Calculated properties

- Ta<sub>2</sub>RuNiSn<sub>2</sub> (I-42d): HSE12s mean electron mass 0.47 electron masses